Formula  Symmetry  Case  Method  Near-Fermi-level density of states (DOS, window half-width ≈ 0.4 eV) [states/eV per atom]
Pd2Y3Zn  P-3m1  neutral Y-site vacancy (VY) (next to 7 Pd, 6 Y and 1 Zn), simulation box of 36 atoms  HSE06 hybrid DFT  0.560